Computed values

Task: estimate the DFT-HSE06 result for N on O's site in amorphous InGaZnO4 (cooled at 270 K/ps) (at an O site originally bonded to Ga at 1.87 Å, Ga at 1.92 Å, In at 2.18 Å, Zn at 2.22 Å) (remark: a learned potential made the glass; not checked against measurements, and a related check on crystals missed; a single hole may be bound too weakly; one site in one model; may include the glass's own relaxation).
Answer: correlation energy U -0.15 eV

Q: What does TASK give for an O vacancy near the interface of m-HfO2(001) on a-SiO2 (0.6 Å into the amorphous SiO2 from interface 2, at a site bonded to 1 Hf + 1 Si) (remark: one site in one model; not converged with the cell's size; the same calculation in HSE06 missed its lab check)?
A: The defect effective U parameter centered on charge state +1 is -1.06 eV.

Task: estimate the DFT-r2SCAN result for interstitial C near the interface of SiO2 on 4H-SiC(1-100) (0.9 Å into the 4H-SiC from interface 1, bonded to 3 C at charge +2, bonded to 3 C + 1 Si at charge -4) (remark: one site in one model; includes a wider rearrangement of the stack; the defect moves or rebonds away from this site; not converged with the cell's size; an unsure charge correction; the same calculation in HSE06 missed its lab check).
Answer: defect effective U parameter centered on charge state -1 -1.60 eV, defect effective U parameter centered on charge state -2 1.38 eV and defect effective U parameter centered on charge state -3 0.50 eV

Q: What does DFT-r2SCAN give for N on O's site in amorphous In-Ga oxide (In:Ga = 1:2) (at an O site originally bonded to Ga at 1.81 Å, Ga at 1.86 Å, In at 2.06 Å) (remark: a learned potential made the glass; not checked against measurements, and a related check on crystals missed; a single hole may be bound too weakly; one site in one model)?
A: The correlation energy U is 0.69 eV.

Task: estimate the HISS result for near-interfacial nitrogen vacancy in the Si3N4/Si(111) system (3.6 Å into the amorphous Si3N4 from interface 2, at a site bonded to 3 Si) (remark: one site in one model; includes a wider rearrangement of the stack; the carrier is trapped on other atoms nearby; its rebonding leaves an atom further out short of a bond; not converged with the cell's size; the same calculation in HSE06 missed its lab check).
Answer: defect effective U parameter centered on charge state +2 -0.11 eV, defect effective U parameter centered on charge state +1 1.65 eV and defect effective U parameter centered on charge state 0 -0.38 eV

Q: What does DFT-r2SCAN give for a Si dangling bond (backed by three Si, a model of the Pb1 centre) near the interface of SiO2 on Si(001) under 1.5% biaxial tension (1.1 Å into the Si from interface 1) (remark: one site in one model; the same calculation in HSE06 failed its lab check)?
A: The defect effective U parameter centered on charge state 0 is 1.01 eV.

Q: What does DFT-HSE06 give for an interstitial O2 molecule in amorphous In-Ga-Zn oxide (In:Ga:Zn = 2:3:1) (at a site beside a void where it rests at charge 0 as a triplet O2 molecule, with O bonded to no metal, and O bonded to Zn at 2.21 Å) (remark: a learned potential made the glass; not checked against measurements, and a related check on crystals missed; one site in one model)?
A: The correlation energy U is 0.74 eV.

Q: What does DFT-r2SCAN give for a near-interface Si dangling bond with two Si neighbours and one O neighbour in La:HfO2/SiO2/Si(001) (0.5 Å into the Si from interface 1, the upper (001) face of Si against SiO2) (remark: one site in one model; the same calculation in HSE06 failed its lab check)?
A: The defect effective U parameter centered on charge state 0 is 0.93 eV.

Task: estimate the DFT-r2SCAN result for an interstitial O2 molecule in amorphous In-Zn oxide (In:Zn = 5:1) (at a site beside a void where it rests at charge 0 as a triplet O2 molecule, with O bonded to no metal, and O bonded to no metal) (remark: a learned potential made the glass; not checked against measurements, and a related check on crystals missed; one site in one model; in a larger cell the conduction band may take its electrons; includes a lasting rearrangement of the glass).
Answer: correlation energy U 0.01 eV

Task: estimate the HISS result for a threefold-coordinated Ge atom with one dangling bond and three Ge neighbours, near the interface between Al2O3 and Ge(001) (0.5 Å into the Ge from interface 2, the lower (001) face of Ge against Al2O3) (remark: one site in one model; the same calculation in HSE06 failed its lab check on Si and SiC).
Answer: defect effective U parameter centered on charge state 0 0.56 eV

Q: What does TASK give for O vacancy in the vicinity of the a-InGaZn4O7/a-Al2O3 interface (0.4 Å into the amorphous Al2O3 from interface 2, at a site bonded to 2 Al + 1 In) (remark: one site in one model; a nearby site is lower; a lower state of another sort isn't counted; includes a wider rearrangement of the stack; not converged with the cell's size; an unsure charge correction; a lower structure may be missing; the same calculation in HSE06 missed its lab check)?
A: The defect effective U parameter centered on charge state +1 is -1.03 eV.